Calculated properties

According to rev-vdW-DF2, the reaction Mo((CH3)3CN)* + O* → Mo(CH3C(CH2)(CH3)N)* + OH* on Mo(111) has a stretched C-H bond length in the TS geometry (bond breaking) of 1.48 Å, a length of the forming H-O bond in the transition state of 1.24 Å, an imaginary frequency of the transition state (magnitude, rigid slab) of 1439 1/cm, a q_ads(TS), net Bader charge of -1.74 e and a ZPE correction to the forward barrier of -0.16 eV. According to rev-vdW-DF2, the step with initial state cyclo[C(C(CH3)2)CH(O)CHC(CH2)CHCH]* and final state cyclo[C(C(CH2)(CH3))CH(O)CHC(CH2)CHCH]* + H* on Ru (0001) has a stretched C-H bond length in the TS geometry (bond breaking) of 1.39 Å, an imaginary frequency of the transition state (magnitude, rigid slab) of 590 1/cm, a q_ads(TS), net Bader charge of -1.01 e and a ZPE correction to the forward barrier of -0.13 eV. According to rev-vdW-DF2, the reaction Ru(dmbd)(CO)3* → Ru(CH3C(CH2)C(CH2)CH2)(CO)3* + H* on Ru/Si-terminated CsCl-type RuSi(110) (dmbd: 2,3-dimethylbutadiene) has a stretched C-H bond length in the TS geometry (bond breaking) of 1.68 Å, an imaginary frequency of the transition state (magnitude, rigid slab) of 732 1/cm, a q_ads(TS), net Bader charge of -0.14 e and a ZPE correction to the forward barrier of -0.11 eV. According to rev-vdW-DF2, the reaction CH* + O* → OH* + C* on Ir(111) has a stretched C-H bond length in the TS geometry (bond breaking) of 1.33 Å, a length of the forming H-O bond in the transition state of 1.33 Å, an imaginary frequency of the transition state (magnitude, rigid slab) of 1604 1/cm, a q_ads(TS), net Bader charge of -0.96 e and a ZPE correction to the forward barrier of -0.13 eV. At the rev-vdW-DF2 level, CH2C* → CHC* + H* on Al/Rh-terminated RhAl(110) shows a stretched C-H bond length in the TS geometry (bond breaking) of 1.51 Å, an imaginary frequency of the transition state (magnitude, rigid slab) of 815 1/cm, a q_ads(TS), net Bader charge of -1.02 e and a ZPE correction to the forward barrier of -0.16 eV. According to rev-vdW-DF2, the reaction Ti(CH3CH(CH2)CH3)I3* → Ti(CH3C(CH2)CH3)I3* + H* on Al-terminated γ-TiAl(110) (remark: further bonds break past the saddle) has a stretched C-H bond length in the TS geometry (bond breaking) of 1.76 Å, an imaginary frequency of the transition state (magnitude, rigid slab) of 967 1/cm, a q_ads(TS), net Bader charge of -1.91 e and a ZPE correction to the forward barrier of -0.22 eV. According to rev-vdW-DF2, the reaction EtCpH* → (EtCp)* + H* on Al/Ni-terminated NiAl(110) (EtCpH: 1-ethylcyclopentadiene) has a stretched C-H bond length in the TS geometry (bond breaking) of 1.57 Å, an imaginary frequency of the transition state (magnitude, rigid slab) of 474 1/cm, a q_ads(TS), net Bader charge of -0.39 e and a ZPE correction to the forward barrier of -0.20 eV. According to rev-vdW-DF2, the reaction cyclo[CH(CH2CH3)CH2CH2CH2CH2]* → cyclo[C(CH2CH3)CH2CH2CH2CH2]* + H* on Si-terminated IrSi(011) (axes b < a < c) has a stretched C-H bond length in the TS geometry (bond breaking) of 1.53 Å, an imaginary frequency of the transition state (magnitude, rigid slab) of 1268 1/cm, a q_ads(TS), net Bader charge of -0.28 e and a ZPE correction to the forward barrier of -0.15 eV. According to rev-vdW-DF2, CHCHCHC(a) → CHCHCC(a) + H(a) on the Al-terminated (110) face of Al3Ti has a stretched C-H bond length in the TS geometry (bond breaking) of 1.52 Å, an imaginary frequency of the transition state (magnitude, rigid slab) of 815 1/cm, a q_ads(TS), net Bader charge of -3.37 e and a ZPE correction to the forward barrier of -0.17 eV. According to rev-vdW-DF2, the reaction Ti(N(CH3)2)2Cl2* → Ti(CH3NCH2)(N(CH3)2)Cl2* + H* on Si-terminated C54-TiSi2(111) (remark: the barrier may be too low, as DFT didn't follow the whole path) has a stretched C-H bond length in the TS geometry (bond breaking) of 1.52 Å, an imaginary frequency of the transition state (magnitude, rigid slab) of 1012 1/cm, a q_ads(TS), net Bader charge of -1.31 e and a ZPE correction to the forward barrier of -0.18 eV. According to rev-vdW-DF2, CH3NC(CH3)NCH2* + O* → CH3NC(CH3)NCH* + OH* on Rh(111) has a stretched C-H bond length in the TS geometry (bond breaking) of 1.37 Å, a length of the forming H-O bond in the transition state of 1.28 Å, an imaginary frequency of the transition state (magnitude, rigid slab) of 1570 1/cm, a q_ads(TS), net Bader charge of -0.85 e and a ZPE correction to the forward barrier of -0.16 eV. According to rev-vdW-DF2, the reaction C2H5* → CH3CH* + H* on Co/Si-terminated CoSi(100) has a stretched C-H bond length in the TS geometry (bond breaking) of 1.83 Å, an imaginary frequency of the transition state (magnitude, rigid slab) of 418 1/cm, a q_ads(TS), net Bader charge of -0.83 e and a ZPE correction to the forward barrier of -0.12 eV. At the rev-vdW-DF2 level, the surface reaction CH2C(C)OH_ads → CHC(C)OH_ads + H_ads on single-crystal Cu(111) shows a stretched C-H bond length in the TS geometry (bond breaking) of 1.84 Å, an imaginary frequency of the transition state (magnitude, rigid slab) of 1003 1/cm, a q_ads(TS), net Bader charge of -0.87 e and a ZPE correction to the forward barrier of -0.18 eV. At the rev-vdW-DF2 level, the reaction CH3C(O)O* → CH2C(O)O* + H* on Co(0001) shows a stretched C-H bond length in the TS geometry (bond breaking) of 1.55 Å, an imaginary frequency of the transition state (magnitude, rigid slab) of 759 1/cm, a q_ads(TS), net Bader charge of -1.02 e and a ZPE correction to the forward barrier of -0.19 eV. According to rev-vdW-DF2, the reaction CH2CCHCCH* → CHCCHCCH* + H* on Al/Co-terminated CoAl(110) has a stretched C-H bond length in the TS geometry (bond breaking) of 1.57 Å, an imaginary frequency of the transition state (magnitude, rigid slab) of 766 1/cm, a q_ads(TS), net Bader charge of -2.16 e and a ZPE correction to the forward barrier of -0.14 eV. According to rev-vdW-DF2, CH2NH* → CHNH* + H* on Al/Ir-terminated IrAl(110) has a stretched C-H bond length in the TS geometry (bond breaking) of 1.35 Å, an imaginary frequency of the transition state (magnitude, rigid slab) of 367 1/cm, a q_ads(TS), net Bader charge of -0.63 e and a ZPE correction to the forward barrier of -0.13 eV.